{"formula": "aluminum orthoniobate", "sg": "Cmmm", "case": "(010) face, 9.7 Å film", "xc": "GGA-PBE", "surface energy per unit area [J m-2]": 0.50}
{"formula": "molybdenum", "case": "(001) face, 9.4 Å film", "xc": "r²SCAN", "remark": "doubtful: it includes the strain energy of another functional's geometry", "surface energy per unit area [J m-2]": 3.41, "observed": "Mo (Im-3m): mean surface energy 1.96 J/m² (solid-vapor, at the melting point)"}
{"formula": "θ-Al2Cu", "sg": "I4/mcm", "case": "(100) face, 11.9 Å film", "xc": "PW91", "remark": "doubtful: it includes the strain energy of another functional's geometry", "surface energy per unit area [J m-2]": 1.29}
{"formula": "WZ gallium monoarsenide", "case": "(11-20) face, 10.2 Å film", "xc": "GGA-PBE", "surface energy per unit area [J m-2]": 0.48, "observed": "GaAs (F-43m): surface energy 0.76 J/m² (single crystal, (110) face, double cantilever beam)"}
{"formula": "PbSnSe2", "sg": "P4/nmm", "case": "(100) face, 8.7 Å film", "xc": "GGA-PBE", "surface energy per unit area [J m-2]": 0.20}
{"formula": "MgTe", "sg": "F-43m", "case": "(110) surface, 11.5 Å film", "xc": "LDA", "remark": "doubtful: it includes the strain energy of another functional's geometry", "surface energy per unit area [J m-2]": 0.42}
{"formula": "Zn2SSe", "sg": "P3m1", "case": "(11-20) face, 7.7 Å film", "xc": "BLYP+D3", "remark": "doubtful: it includes the strain energy of another functional's geometry", "surface energy per unit area [J m-2]": 0.74}
{"formula": "In2GaP2As", "sg": "Imm2", "case": "(100) surface, 6.2 Å film", "xc": "GGA-PBE", "surface energy per unit area [J m-2]": 0.60}
{"formula": "SrGeTeS6", "sg": "P312", "case": "(11-20) surface, 9.5 Å film", "xc": "GGA-PBEsol", "remark": "doubtful: it includes the strain energy of another functional's geometry", "surface energy per unit area [J m-2]": -0.10}
{"formula": "copper antimony disulphide", "sg": "Pnma", "case": "(100) face, 6.0 Å film", "xc": "PBE+D3(BJ)", "remark": "doubtful: it includes the strain energy of another functional's geometry", "surface energy per unit area [J m-2]": 0.67}
{"formula": "zirconium titanate", "sg": "P2/c", "case": "(001) face, 7.6 Å film", "xc": "SevenNet-l3i5 (machine-learned potential)", "surface energy per unit area [J m-2]": 0.93}
{"formula": "PbCdTe2", "sg": "R-3m", "case": "(11-20) face, 4.5 Å film", "xc": "PET-MAD-S 1.6 (machine-learned potential)", "surface energy per unit area [J m-2]": 0.15}
{"formula": "InGaNAs", "sg": "P3m1", "case": "(11-20) face, 5.4 Å film", "xc": "SevenNet-0 (machine-learned potential)", "surface energy per unit area [J m-2]": 0.01}
{"formula": "beta-gold monoselenide", "case": "(010) face, 5.6 Å film", "xc": "GGA-PBEsol", "surface energy per unit area [J m-2]": 0.83}
{"formula": "PtPdGe2", "sg": "Pmc2_1", "case": "(010) face, 6.1 Å film", "xc": "PET-OMat-S (machine-learned potential)", "surface energy per unit area [J m-2]": 1.34}
{"formula": "ZrCrCN", "sg": "P3m1", "case": "(11-20) face, 7.6 Å film", "xc": "PET-OMat-S (machine-learned potential)", "surface energy per unit area [J m-2]": 1.15}
{"formula": "Bi4S3Te3", "sg": "Cm", "case": "(010) face, 4.2 Å film", "xc": "r²SCAN", "remark": "doubtful: it includes the strain energy of another functional's geometry", "surface energy per unit area [J m-2]": 0.22}
{"formula": "KNaH2", "sg": "P4/mmm", "case": "(110) face, 15.4 Å film", "xc": "LDA", "surface energy per unit area [J m-2]": 0.16}
{"formula": "CsCl-type TiFe", "case": "(110) face, 12.4 Å film", "xc": "GGA-PBEsol", "surface energy per unit area [J m-2]": 2.83}
{"formula": "common salt", "case": "(110) face, 14.1 Å film", "xc": "PBE+rVV10L", "remark": "doubtful: it includes the strain energy of another functional's geometry", "surface energy per unit area [J m-2]": 0.41, "observed": "NaCl (Fm-3m): surface energy 0.3 J/m² (single crystal)"}
{"formula": "Li2ScInO4", "sg": "I-4m2", "case": "(100) face, 10.6 Å film", "xc": "GGA-PBE", "remark": "doubtful: it includes the strain energy of another functional's geometry", "surface energy per unit area [J m-2]": 0.68}
{"formula": "YZnAsO", "sg": "P4/nmm", "case": "(100) face, 7.9 Å film", "xc": "GGA-PBEsol", "remark": "doubtful: it includes the strain energy of another functional's geometry", "surface energy per unit area [J m-2]": 0.96}
{"formula": "ScHfCu2", "sg": "P4/mmm", "case": "(110) face, 9.0 Å film", "xc": "GGA-PBE", "remark": "doubtful: it includes the strain energy of another functional's geometry", "surface energy per unit area [J m-2]": 1.44}
{"formula": "ScVB2", "sg": "P2_1/m", "case": "(010) face, 4.6 Å film", "xc": "PET-OMat-S (machine-learned potential)", "surface energy per unit area [J m-2]": 2.50}
{"formula": "Ba2SrSi6", "sg": "P-3m1", "case": "(11-20) face, 8.0 Å film", "xc": "PET-OMat-S (machine-learned potential)", "surface energy per unit area [J m-2]": 0.50}
{"formula": "zinc-blende aluminium nitride", "case": "(110) face, 6.2 Å film", "xc": "GGA-PBEsol", "surface energy per unit area [J m-2]": 2.42}
{"formula": "B27 titanium monosilicide", "case": "(001) face, 10.0 Å film", "xc": "GGA-PBE", "surface energy per unit area [J m-2]": 2.43}
{"formula": "indium monobismuthide", "sg": "P6_3/mmc", "case": "(11-20) face, 6.5 Å film", "xc": "GGA-PBE", "surface energy per unit area [J m-2]": 0.31}
{"formula": "elemental iron", "sg": "Fm-3m", "case": "(111) face, 17.7 Å film", "xc": "GGA-PBEsol", "remark": "doubtful: the reference from which the result counts may be unsound", "surface energy per unit area [J m-2]": 3.17, "observed": "Fe (phase not stated): mean surface energy 2.1 J/m² (generally measured just below melting point)"}
{"formula": "2H-indium monoarsenide", "case": "(10-10) face, 7.4 Å film", "xc": "PBEsol+D3", "surface energy per unit area [J m-2]": 0.62, "observed": "InAs (F-43m): surface energy 0.43 J/m² (single crystal, (110) face, indentation)"}
{"formula": "yttrium oxytelluride", "sg": "I4/mmm", "case": "(100) face, 9.7 Å film", "xc": "LDA (VWN)", "remark": "doubtful: it includes the strain energy of another functional's geometry", "surface energy per unit area [J m-2]": 1.45}
{"formula": "CrTaC2", "sg": "R-3m", "case": "(10-10) face, 3.6 Å film", "xc": "MACE-MPA-0 (machine-learned potential)", "surface energy per unit area [J m-2]": 2.28}